compound	case	theory	remark	result
H-terminated Si(110) (apart from the reaction site)	band of the bend of SiH bonded to three Si (mixed with the bend of SiH bonded to Ge and two Si; 4 modes per cell) beside the reacting site before the step SiH2Cl2(g) → SiH2Cl* + Cl* (at two bonded surface atoms (bare Si and bare Ge)), simulation cell of 1.3 nm²	rev-vdW-DF2	-	harmonic wavenumber (intensity-weighted mean) 602 cm-1
atomic N on the Al-terminated γ-TiAl(110) surface	indices of the four-atom cell, 1.5 N atoms/nm², most stable site	rev-vdW-DF2	this method missed its lab check on pure metals	adsorption energy (N taken from gaseous NH3 minus 3/2 H2, negative if exothermic) -1.23 eV